## NaLi4F5 (space group I4/mmm)
r²SCAN results
volume: 9.0 Å³/atom

## Li5Hg2As3Se12 (space group I-4)
GGA-PBEsol results
volume: 24.1 Å³/atom

## orthorhombic KCN (space group Pmmn)
r²SCAN results
volume: 22.6 Å³/atom

## CsTlSnBr6 (space group P42/mmc)
HSEsol results
volume: 33.1 Å³/atom